CeTl3 (Pm-3m): calculated and measured properties

### Formation energy
| source | value | notes |
|---|---|---|
| DFT-r2SCAN | -0.357 eV/atom | calculated |
| expt. | -42.97 kcal/mol, or -0.4658 eV/atom | formation enthalpy, AuCu3 type, 298 K, DTA |